Simulation summary

- In-Ga-Zn oxide (amorphous, 1:1:4 metal atomic ratio), O atom (bonded to 1 Ga and 3 Zn; 2.46 Å from the defect) at an O vacancy holding one H (charge -1; as H on metal; the missing O was bonded to 1 In and 3 Zn; nearest metals Zn at 1.6 Å, Zn at 1.8 Å, In at 2.0 Å, Zn at 2.1 Å and Zn at 3.5 Å): HSE06 on r2SCAN geometries (remark: such values missed their lab check; a learned potential made the glass; it may ionize in a larger cell; metals trap two of the electrons, and in HSE06 such forms are almost never as stable as charge +1) ¹⁷O QCC (C_Q) -3.69 MHz